a zero-bias junction of w-Ga₀.₆₇Sc₀.₃₃N(0001) with Al-terminated NiAl(001) on both sides (8-cation-layer monodomain film, minority cations ordered in zigzag chains, sharp interfaces, CsCl-structure NiAl electrodes strained to the film lattice) was studied in PBEsol on r²SCAN+rVV10 geometries (remark: the same calculation in r2SCAN+rVV10 missed its lab check; includes any change in the interface's bonding), where its change in the interfacial barrier EC − EF on ferroelectric switching (P away from minus toward the electrode) equals -0.93 eV.

Within spin-polarized r²SCAN+rVV10 on geometries relaxed without spin, a tetragonal P4mm PbZr₀.₅Ti₀.₅O₃(001) ferroelectric capacitor with Pd(001) electrodes under short-circuit boundary conditions (16 cation planes thick, ending in (Zr,Ti)O2 below and PbO above, ordered alloy, fcc Pd strained to fit the film, single domain, at the bottom electrode) (remark: the same calculation in r2SCAN+rVV10 missed its lab check; sensitive to the k-mesh; sensitive to spin; an interface reacted; includes any change in the interface's bonding) is found to have a change in the interfacial barrier EC − EF on ferroelectric switching (P away from minus toward the electrode) of 1.33 eV.

Within PBEsol on r²SCAN+rVV10 geometries, a tetragonal P4mm PbZr₀.₅Ti₀.₅O₃(001) ferroelectric capacitor with Ni(001) electrodes under short-circuit boundary conditions (16 cation planes thick, ending in (Zr,Ti)O2 below and PbO above, ordered alloy, fcc Ni strained to fit the film, single domain, at the top electrode) (remark: the same calculation in r2SCAN+rVV10 missed its lab check; an interface reacted; carriers spilled into the film in r2SCAN+rVV10, so barriers and fields reflect a pinned band edge, not the interface; includes any change in the interface's bonding) is found to have a change in the interfacial barrier EC − EF on ferroelectric switching (P away from minus toward the electrode) of 0.09 eV.

a ferroelectric Pca2_1 Hf₀.₅Zr₀.₅O₂(001) film sandwiched between Mo(110) electrodes under short-circuit conditions (8 cation planes thick, ordered alloy, bcc Mo strained to fit the film, abrupt single-domain model, polarization counted from cubic fluorite, with Ti in place of the metal of the electrode's first plane at its top interface, at the bottom electrode) was studied in r²SCAN+rVV10 (remark: this method missed its lab check; a band edge is near the Fermi level in r2SCAN+rVV10, so carriers may spill into the film; electrons in the film probably pin an interface's barrier; includes any change in the interface's bonding), where its change in the interfacial barrier EC − EF on ferroelectric switching (P away from minus toward the electrode) equals -0.17 eV.

Within PBEsol on r²SCAN+rVV10 geometries, a shorted capacitor of polar (Pca21) ZrO2 (001) on Ti-ended TiN(111) and under Mo(110) (8 cation planes thick, rock-salt TiN and bcc Mo strained to fit the film, abrupt single-domain model, polarization counted from cubic fluorite, at the top electrode) (remark: the same calculation in r2SCAN+rVV10 missed its lab check; a band edge is near the Fermi level in r2SCAN+rVV10, so carriers may spill into the film; electrons in the film probably pin an interface's barrier; includes any change in the interface's bonding) is found to have a change in the interfacial barrier EC − EF on ferroelectric switching (P away from minus toward the electrode) of -0.17 eV.

a shorted capacitor of polar (Pca21) Hf0.5Zr0.5O2 (001) between Ti-ended TiN(111) electrodes (8 cation planes thick, ordered alloy, rock-salt TiN strained to fit the film, single domain, polarization counted from cubic fluorite, with Ge in place of all the outermost cations at its top interface, at the bottom electrode) was studied in spin-polarized r²SCAN+rVV10 on geometries relaxed without spin (remark: the same calculation in r2SCAN+rVV10 missed its lab check; an interface reacted; includes any change in the interface's bonding), where its change in the interfacial barrier EC − EF on ferroelectric switching (P away from minus toward the electrode) equals 0.54 eV.

a wurtzite Al₀.₆₇Sc₀.₃₃N(0001) thin-film capacitor with its top and bottom Pt(111) electrodes shorted together (8 cation planes thick, ordered alloy with zigzag chains of the rarer cation, fcc Pt strained to fit the film, abrupt single-domain model, with Ti in place of the metal of the electrode's first plane at its top interface, at the bottom electrode) was studied in LDA on r²SCAN+rVV10 geometries (remark: the same calculation in r2SCAN+rVV10 missed its lab check; an electrode reconstructed; includes any change in the interface's bonding), where its change in the interfacial barrier EC − EF on ferroelectric switching (P away from minus toward the electrode) equals -0.52 eV.

a tetragonal P4mm PbZr₀.₅Ti₀.₅O₃(001) ferroelectric capacitor with Cr(001) electrodes under short-circuit boundary conditions (17 cation planes thick, ending in (Zr,Ti)O2, ordered alloy, bcc Cr strained to fit the film, abrupt single-domain model) was studied in LDA on r²SCAN+rVV10 geometries (remark: the same calculation in r2SCAN+rVV10 missed its lab check; carriers spilled into the film in r2SCAN+rVV10, so barriers and fields reflect a pinned band edge, not the interface; includes any change in the interface's bonding), where its change in the interfacial barrier EC − EF on ferroelectric switching (P away from minus toward the electrode) equals 0.55 eV.

a short-circuited RuAl(110)/Hf₀.₅Zr₀.₅O₂(001)/RuAl(110) capacitor with a ferroelectric Pca2_1 film (8 cation planes thick, ordered alloy, CsCl-type RuAl strained to fit the film, abrupt single-domain model, polarization counted from cubic fluorite, with 1 O removed for each outermost cation at its top interface, at the top electrode) was studied in RPBE on r²SCAN+rVV10 geometries (remark: the same calculation in r2SCAN+rVV10 missed its lab check; a band edge may be pinned at the Fermi level; includes any change in the interface's bonding), where its change in the interfacial barrier EC − EF on ferroelectric switching (P away from minus toward the electrode) equals 1.03 eV.

Within r²SCAN+rVV10, a shorted capacitor of wurtzite AlN (0001) on Pt(111) and under Ti-ended TiN(111) (8 cation planes thick, fcc Pt and rock-salt TiN strained to fit the film, abrupt single-domain model, at the top electrode) (remark: this method missed its lab check; an electrode reconstructed; includes any change in the interface's bonding) is found to have a change in the interfacial barrier EC − EF on ferroelectric switching (P away from minus toward the electrode) of -0.43 eV and a λ_eff of the electrode/film interface of -0.014 angstrom.

an MFM capacitor at V = 0 (film: Pca21 ZrO₂ (001), both electrodes: TiN (111) with Ti termination) (8 cation planes thick, rock-salt TiN strained to fit the film, abrupt single-domain model, polarization counted from cubic fluorite, with 1/2 O added and 1/2 H added for each outermost cation at its top interface, at the bottom electrode) was studied in PBEsol on r²SCAN+rVV10 geometries (remark: the same calculation in r2SCAN+rVV10 missed its lab check; a band edge is near the Fermi level in r2SCAN+rVV10, so carriers may spill into the film; electrons in the film probably pin an interface's barrier; includes any change in the interface's bonding), where its change in the interfacial barrier EC − EF on ferroelectric switching (P away from minus toward the electrode) equals 0.50 eV.

a zero-bias junction of w-AlN(0001) with Ti-terminated TiN(111) on both sides (8 cation planes thick, rock-salt TiN strained to fit the film, abrupt single-domain model, with 1/3 N added for each outermost cation at its top interface, at the bottom electrode) was studied in PBEsol with a finer k-mesh on r²SCAN+rVV10 geometries (remark: the same calculation in r2SCAN+rVV10 missed its lab check; includes any change in the interface's bonding), where its change in the interfacial barrier EC − EF on ferroelectric switching (P away from minus toward the electrode) equals -0.28 eV.